First-principles data

Formula & Symmetry & Method & Remark & Pb$_2$CdO$_2$Cl$_2$–Pb$_2$CdO$_2$Br$_2$ mixing energy (C2/m endmembers as reference) [meV/atom] \\
\hline
Pb$_4$Cd$_2$O$_4$BrCl$_3$ & No. 1 & DFT-HSE06 & doubtful: it includes the strain energy of another functional's geometry & 1.149 \\